Calculated properties

At the DFT (PBEsol) level, a neutral Rh-site vacancy (VRh) in monoclinic LaYRh2Ge4 in C2/m, No. 12 (32-atom cell) shows a mean density of states in a window of roughly ±0.4 eV centred on E_F of 0.441 states/eV per atom.